DFT results

crystal & space group & case & functional & result \\
\hline
Ti$_{6}$IrSn & Pm$\bar{3}$ & 193Ir Mössbauer spectrum & DFT-r2SCAN & Ir Mössbauer isomer shift with respect to iridium metal 1.71 mm/s \\
Zr$_{3}$NiIr$_{2}$In$_{2}$Al & Amm2 & 193Ir Mössbauer spectrum & DFT-r2SCAN & Ir Mössbauer isomer shift with respect to iridium metal 1.40 mm/s \\
MgNi$_{2}$IrO$_{6}$ & R3 & 193Ir Mössbauer spectrum & DFT-r2SCAN & Ir Mössbauer isomer shift with respect to iridium metal 0.35 mm/s \\
SrIrIn$_{3}$ & Imma & 193Ir Mössbauer spectrum & DFT-r2SCAN & Ir Mössbauer isomer shift with respect to iridium metal -0.54 mm/s \\
Fe$_{2}$Co$_{5}$Ir & I4/mmm & 193Ir Mössbauer spectrum & DFT-r2SCAN & Ir Mössbauer isomer shift with respect to iridium metal 0.67 mm/s \\
Sr$_{2}$Rh$_{3}$Ir$_{2}$B$_{4}$ & Fmmm & 193Ir Mössbauer spectrum & DFT-r2SCAN & Ir Mössbauer isomer shift with respect to iridium metal 0.94 mm/s \\
Rh$_{2}$Ir & I4/mmm & 193Ir Mössbauer spectrum & DFT-r2SCAN & Ir Mössbauer isomer shift with respect to iridium metal 0.56 mm/s \\
Mo2IrB2 & P4/mbm & 193Ir Mössbauer spectrum & DFT-r2SCAN & Ir Mössbauer isomer shift with respect to iridium metal 0.90 mm/s \\
Y$_{3}$Mg$_{3}$Rh$_{2}$Ir & P$\bar{6}$2m & 193Ir Mössbauer spectrum & DFT-r2SCAN & Ir Mössbauer isomer shift with respect to iridium metal 1.87 mm/s \\
Cr$_{2}$Ni$_{6}$Ir & Fmmm & 193Ir Mössbauer spectrum & DFT-r2SCAN & Ir Mössbauer isomer shift with respect to iridium metal 1.49 mm/s \\
MgNiIr$_{4}$Ga$_{2}$ & P4/mmm & 193Ir Mössbauer spectrum & DFT-r2SCAN & Ir Mössbauer isomer shift with respect to iridium metal -0.83 mm/s \\
SrMnIrP$_{2}$ & I$\bar{4}$m2 & 193Ir Mössbauer spectrum & DFT-r2SCAN & Ir Mössbauer isomer shift with respect to iridium metal -0.15 mm/s \\
NaIrH$_{2}$Cl$_{8}$ & C2/m & 193Ir Mössbauer spectrum & r2SCAN+rVV10 & Ir Mössbauer isomer shift with respect to iridium metal -0.31 mm/s \\
Cs$_{2}$IrAgH$_{6}$ & P$\bar{3}$m1 & 193Ir Mössbauer spectrum & DFT-r2SCAN & Ir Mössbauer isomer shift with respect to iridium metal 0.09 mm/s \\
Sr$_{3}$NiIr$_{2}$O$_{9}$ & P$\bar{3}$m1 & 193Ir Mössbauer spectrum & DFT-r2SCAN & Ir Mössbauer isomer shift with respect to iridium metal -0.25 mm/s \\
Y$_{5}$Ir$_{4}$Si$_{10}$ & P4/mbm & 193Ir Mössbauer spectrum & DFT-r2SCAN & Ir Mössbauer isomer shift with respect to iridium metal 0.49 mm/s \\
Rh$_{2}$IrS$_{6}$ & C2/m & 193Ir Mössbauer spectrum & DFT-r2SCAN & Ir Mössbauer isomer shift with respect to iridium metal -0.44 mm/s \\
Sr$_{4}$Ir$_{2}$In$_{3}$ & C2/m & 193Ir Mössbauer spectrum & DFT-r2SCAN & Ir Mössbauer isomer shift with respect to iridium metal 0.49 mm/s \\
HfZrRhIr & F-43m & 193Ir Mössbauer spectrum & DFT-r2SCAN & Ir Mössbauer isomer shift with respect to iridium metal 1.99 mm/s; quadrupolar splitting for Ir 0.00 mm/s \\
Ca$_{2}$Ir$_{2}$Ga & C2/c & 193Ir Mössbauer spectrum & DFT-r2SCAN & Ir Mössbauer isomer shift with respect to iridium metal 1.44 mm/s \\
Y$_{2}$RhIrZn & Imm2 & 193Ir Mössbauer spectrum & DFT-r2SCAN & Ir Mössbauer isomer shift with respect to iridium metal 1.57 mm/s \\
Sr$_{2}$PtIrO$_{6}$ & C2/m & 193Ir Mössbauer spectrum & DFT-r2SCAN & Ir Mössbauer isomer shift with respect to iridium metal 0.40 mm/s \\
RhIrCuGe & F$\bar{4}$3m & 193Ir Mössbauer spectrum & DFT-r2SCAN & Ir Mössbauer isomer shift with respect to iridium metal -1.19 mm/s; quadrupolar splitting for Ir 0.00 mm/s \\
Nb3Rh2Ir & P4/mmm & 193Ir Mössbauer spectrum & DFT-r2SCAN & Ir Mössbauer isomer shift with respect to iridium metal 1.12 mm/s \\